First-principles data

| crystal | symmetry | system | functional | calculated energy gap [eV] |
|---|---|---|---|---|
| CuInGeS4 | I-4 | - | HSE | 2.45 |
| RbLi2H3 | Immm | - | r²SCAN | 3.41 |
| In3AlSb4 | R3m | - | revTPSS | 0.16 |
| CrC | Cmcm | - | GGA-PBEsol | 0.00 |
| InAlSb2 | R3m | -1.5% biaxial strain in the (0001) plane | GGA-PBEsol | 0.44 |
| Pb3Sn2S4Se | R3m | +1.6% biaxial strain in the (0001) plane, other dimensions held | HSE | 0.50 |
| SrZnTeO5 | C2/c | - | evGW@r²SCAN | 5.00 |
| TiNb2Si2 | P4/mbm | - | r²SCAN+rVV10 | 0.00 |